Calculated properties

compound  case  method  remark  stable charge with the Fermi level at the VBM of amorphous In3GaZn2O8 [e]  stable charge with the Fermi level at the CBM of amorphous In3GaZn2O8 [e]
an In vacancy with added H near the interface of amorphous HfO2 on amorphous In3GaZn2O8  3.2 Å into the amorphous In3GaZn2O8 from interface 1  HISS  one site in one model; shallow levels aren't counted; includes a wider rearrangement of the stack  2  -2
O-deficient site (V_O) with added N close to the a-Al2O3/a-In3GaZn2O8 interface  distance from interface 1 into the amorphous In3GaZn2O8: 2.6 Å  TASK  one site in one model; shallow levels aren't counted; includes a wider rearrangement of the stack  3  -1